DFT results

vdW-DF2 run on ZrCl4 adsorbed on bare Ru(10-10), coverage 1.09 per nm², intact finished: closest bonding distance of adsorbate Zr to surface Ru = 2.65 Å